Simulation summary

CaBiS₂F (space group P4/nmm, No. 129)
functional: PBEsol+D3(BJ)
atomic volume: 20.6 Å^3/atom

Cr₃SnP (space group P-42₁m, No. 113)
functional: PBEsol
remark: doubtful
density of states within about 0.2 eV of the Fermi energy: 0.633 states/eV per atom
DOS spin polarization near EF: 35.69 %
largest on-site spin moment: 2.107 μ_B

VMo2N3 (space group P-6m2)
functional: PBE
calculated band-gap energy: 0.00 eV

Pt3PdGeSi3 (space group Pm), -2% uniaxial strain along [100]
functional: LDA
density of states within about 0.2 eV of the Fermi energy: 0.238 states/eV per atom
strain energy: 3.264 meV atom⁻¹
tension-positive uniaxial stress: -3.734 GPa

W4N3 (space group I4/mmm)
functional: LDA
density: 17.15 g/cm^3
mean nearest-neighbour (NN) spacing: 2.105 Å
unit cell dimension a: 4.201 Å
lattice constant c: 8.527 Å
W-site bond distance averaged over the first neighbor shell: 2.136 Å

InGaPAs (space group P3m1), -1.6% biaxial strain in the (0001) plane
functional: PBEsol
remark: without LO-TO splitting
highest Γ-point phonon frequency: 322 cm⁻¹

LaPdCu₄ (space group R3m, No. 160), under an applied pressure of 12 GPa
functional: PBEsol
unit cell dimension a: 4.854 Å
lattice constant c: 12.59 Å
density: 9.687 g/cm^3
mean nearest-neighbour (NN) spacing: 2.557 Å
minimum first-shell coordination distance d_min of La: 2.847 Å
maximum distance from La to its first-shell neighbors: 3.061 Å

RuIrSi₄ (space group R-3m, No. 166), under biaxial strain of +1% in the (0001) plane
functional: PBE
strain along the (0001) plane normal: -1.701 %